{"formula": "orthorhombic Sr5Co2Fe2O11", "sg": "#71", "xc": "r2SCAN+U", "energy of formation [eV per atom]": -2.3}